zirconium oxide ZrO<sub>2</sub> (Pca2<sub>1</sub>, No. 29), Sc at the Zr position by derived from HSE06, and from the study of a defect (r2SCAN, against HSE06's band edges) -> energy separation between the dopant's acceptor level and the closer band edge 0.94 eV
CdZnSi2As4 (I-4), B on Si's site by derived from HSE06 and from a hydrogen-like model (on r2SCAN's band mass) -> energy separation between the dopant's acceptor level and the closer band edge 0.03 eV
Pr3HoO6 (R-3), Ca on Pr's site by derived from HSE06, and from the study of a defect (r2SCAN, against HSE06's band edges, with one trapped carrier's self-interaction removed) (remark: 4f levels left out) -> energy separation between the dopant's acceptor level and the closer band edge 0.87 eV
magnesium beryllium sulfide MgBe<sub>2</sub>S<sub>3</sub> (Cc, No. 9), Li at the Be position by derived from HSE06, and from the study of a defect (r2SCAN, against HSE06's band edges, with one trapped carrier's self-interaction removed) -> energy separation between the dopant's acceptor level and the closer band edge 0.84 eV
wurtzite-derived Zn<sub>3</sub>WN<sub>4</sub>, Li at the Zn position by derived from HSE06 and from a hydrogen-like model (on r2SCAN's band mass) -> energy separation between the dopant's acceptor level and the closer band edge 0.12 eV
BeSiAsP (Cc, No. 9), Li at the Be position by derived from HSE06 and from a hydrogen-like model (on r2SCAN's band mass) -> energy separation between the dopant's acceptor level and the closer band edge 0.05 eV
Ga3AlN4 (Pm), Zn on Ga's site by derived from HSE06, and from the study of a defect (r2SCAN, against HSE06's band edges, with one trapped carrier's self-interaction removed) -> energy separation between the dopant's acceptor level and the closer band edge 0.75 eV
indium sulfide InS (Pnnm, No. 58), Cd at the In position by derived from HSE06, and from the study of a defect (r2SCAN, against HSE06's band edges, with one trapped carrier's self-interaction removed) -> energy separation between the dopant's acceptor level and the closer band edge 0.52 eV
olivine-type Mg<sub>2</sub>GeS<sub>4</sub>, Li at the Mg position by derived from HSE06, and from the study of a defect (r2SCAN, against HSE06's band edges) -> energy separation between the dopant's acceptor level and the closer band edge 0.86 eV
Ti2Sn3O10 (Cmm2), Ga on Sn's site by derived from HSE06, and from the study of a defect (r2SCAN, against HSE06's band edges, with one trapped carrier's self-interaction removed) -> energy separation between the dopant's acceptor level and the closer band edge 0.46 eV
La2MgO2Se2 (P-4m2), Ca on La's site by derived from HSE06, and from the study of a defect (r2SCAN, against HSE06's band edges, with one trapped carrier's self-interaction removed) -> energy separation between the dopant's acceptor level and the closer band edge 0.55 eV
MgZnTe2 (P-4m2), Li on Mg's site by derived from HSE06, and from the study of a defect (r2SCAN+rVV10, against HSE06's band edges, with one trapped carrier's self-interaction removed) -> energy separation between the dopant's acceptor level and the closer band edge 0.33 eV
rock-salt MgS (Fm-3m, No. 225), Li at the Mg position by derived from HSE06, and from the study of a defect (r2SCAN, against HSE06's band edges, with one trapped carrier's self-interaction removed) -> energy separation between the dopant's acceptor level and the closer band edge 0.38 eV
beta-Zn2V2O7 (C2/m), Si on V's site by derived from HSE06, and from the study of a defect (r2SCAN, against HSE06's band edges, with one trapped carrier's self-interaction removed) -> energy separation between the dopant's acceptor level and the closer band edge 0.73 eV
gallium niobium oxide GaNbO<sub>4</sub> (C2/m, No. 12), Zn at the Ga position by derived from HSE06, and from the study of a defect (r2SCAN, against HSE06's band edges, with one trapped carrier's self-interaction removed) -> energy separation between the dopant's acceptor level and the closer band edge 1.42 eV
barium erbium bismuth oxide Ba<sub>2</sub>ErBiO<sub>6</sub> (C2/m, No. 12), K at the Ba position by derived from HSE06, and from the study of a defect (r2SCAN, against HSE06's band edges) (remark: 4f levels left out) -> energy separation between the dopant's acceptor level and the closer band edge 0.69 eV